When Hf₆PtAl₂ (space group P6̄2m) (-3% (112̄0) biaxial strain, out-of-plane dimension fixed) is calculated with SevenNet-0 (machine-learned potential) (remark: without LO-TO splitting), the highest Γ-point phonon frequency is 255 1/cm.
We ran SevenNet-l3i5+D3(BJ) (machine-learned potential) on MgGeN2 (space group Cm) (remark: without LO-TO splitting) and found that its highest Γ-point phonon frequency is 780 1/cm.
We ran r2SCAN+rVV10 on CdSbO2F (space group P21/m) (remark: without LO-TO splitting) and found that its highest Γ-point phonon frequency is 683 1/cm.
We ran SevenNet-l3i5 (machine-learned potential) on MnFe₇ (space group Fm3̄m) (lattice parameters set to MnNi₇ values) (remark: without LO-TO splitting) and found that its highest Γ-point phonon frequency is 163 1/cm.
We ran HSE06 hybrid DFT on Y₄AgAl₃ (space group Pmmm) (remark: without LO-TO splitting) and found that its highest Γ-point phonon frequency is 271 1/cm.
We ran r2SCAN meta-GGA on La2YAlO6 (space group R-3) (remark: without LO-TO splitting) and found that its highest Γ-point phonon frequency is 693 1/cm.
When Hf₂V₃Mn (space group R3̄m) is calculated with HISS (remark: without LO-TO splitting), the highest Γ-point phonon frequency is 304 1/cm.
When Cd₃Zn₃S₂Se₄ (space group P3m1) (ε = +1.6% along [11̄00], all other strain components zero) is calculated with DFT (PBEsol) (remark: without LO-TO splitting), the highest Γ-point phonon frequency is 311 1/cm.
When TaMo4 (space group I4/m) (+3.6% biaxial strain in the (001) plane) is calculated with r2SCAN meta-GGA (remark: without LO-TO splitting), the highest Γ-point phonon frequency is 232 1/cm.
We ran r2SCAN meta-GGA on Nb3CrMo4 (space group P4/mmm) (on the lattice of Nb3TiMo4) (remark: without LO-TO splitting) and found that its highest Γ-point phonon frequency is 298 1/cm.
When WMo₂S₅Te (space group P3m1) ((0001) biaxial strain, ε = -0.5%) is calculated with r2SCAN+D3(BJ) (remark: without LO-TO splitting), the highest Γ-point phonon frequency is 467 1/cm.
We ran DFT (PBEsol) on MgZn₃Te₄ (space group P4̄3m) (+3% (110) biaxial strain, out-of-plane dimension fixed) (remark: without LO-TO splitting) and found that its highest Γ-point phonon frequency is 244 1/cm.
When BaMgPd₂Zn₂ (space group P3̄m1) ((112̄0) biaxial strain, ε = +0.5%) is calculated with r2SCAN meta-GGA (remark: without LO-TO splitting), the highest Γ-point phonon frequency is 239 1/cm.
We ran r2SCAN meta-GGA on Pb₃SnSeTe₃ (space group P4/mmm) (+3% (001) biaxial strain, out-of-plane dimension fixed) (remark: without LO-TO splitting) and found that its highest Γ-point phonon frequency is 122 1/cm.
We ran PET-OMat-S (machine-learned potential) on Ta4Pd5Pt (space group Cmmm) (remark: without LO-TO splitting) and found that its highest Γ-point phonon frequency is 193 1/cm.
When platinum ditelluride (PtTe₂) (space group P3̄m1) (uniaxial strain ∥ [112̄0]: +1%) is calculated with HSE06 hybrid DFT (remark: without LO-TO splitting), the highest Γ-point phonon frequency is 176 1/cm.
We ran DFT (PBEsol) on TaAu (space group P4/mmm) (remark: without LO-TO splitting) and found that its highest Γ-point phonon frequency is 152 1/cm.
When Ag₂ZrCl₆ (space group R3̄) ((0001) biaxial strain, ε = -1%) is calculated with PET-MAD-S 1.6+D3(BJ) (machine-learned potential) (remark: without LO-TO splitting), the highest Γ-point phonon frequency is 323 1/cm.
We ran HSE06 hybrid DFT on LaCoNiB₂ (space group I4̄m2) (remark: without LO-TO splitting) and found that its highest Γ-point phonon frequency is 577 1/cm.
We ran DFT (PBEsol) on rocksalt scandium monoselenide (space group Fm3̄m) ((110) biaxial strain, ε = +1.5%) (remark: without LO-TO splitting) and found that its highest Γ-point phonon frequency is 245 1/cm.
When ZrSnS3Se (space group C2/m) is calculated with PET-OMAD-S (machine-learned potential) (remark: without LO-TO splitting), the highest Γ-point phonon frequency is 316 1/cm.
We ran DFT (PBEsol) on SrAu₂Sn₂ (space group P2₁/m) (remark: without LO-TO splitting) and found that its highest Γ-point phonon frequency is 171 1/cm.
We ran HSE06 hybrid DFT on LaLiSTe (space group R3̄m) ((101̄0) biaxial strain, ε = -0.75%) (remark: without LO-TO splitting) and found that its highest Γ-point phonon frequency is 318 1/cm.
We ran DFT (PBEsol) on Ba₂Al₆BiSb (space group Amm2) (remark: without LO-TO splitting) and found that its highest Γ-point phonon frequency is 324 1/cm.